| crystal | case | method | remark | segregation energy relative to a substitutional site in bulk Cu (negative = favorable segregation) [eV] |
|---|---|---|---|---|
| Ru at the Σ13 (510)[001] symmetric tilt grain boundary in fcc Cu | substituting on the most compressed Cu site, one solute atom per 0.98 nm² | r2SCAN | this method missed its lab check | 0.59 |